Simulation summary

Q: What does RPBE//r2SCAN+rVV10 give for the etch step (*Ge)2(*GeCl)GeCl + HCl(g) → (*Ge)2GeCl2 + *GeHCl (HCl breaking the Ge-Ge dimer bond) on Ge(100)-(2×1), with one Cl on each dimer atom (1.28 nm² cell) (remark: r2SCAN+rVV10 missed its lab check on barriers)?
A: The E(TS) − E(adsorbed state) is 1.98 eV, the TS energy relative to separated reactants is 2.03 eV, the reverse activation barrier, Ea,rev is 1.01 eV and the overall activation barrier (maximum energy increase from any state to a subsequent one) is 2.03 eV.

Q: What does r2SCAN+rVV10 give for one Sr atom on free-standing monolayer 1H-MoS2 with two S vacancies, one in each face and as close as they can be (remark: this method missed its lab check)?
A: The E_ads at the most favorable site, referenced to the isolated atom, positive for binding is 4.09 eV, the energy at the penetration transition state, referenced to the free atom is 2.89 eV, the energy change on moving one Sr atom from the bulk to its most stable site is -2.11 eV, the transition-state energy of through-layer migration, bulk strontium as reference is 4.87 eV, the energy of the lowest-energy site referenced to the adatom on the pristine sheet is -2.36 eV and the energy relative to an adatom on the pristine sheet at the transition state for passing through is 4.62 eV.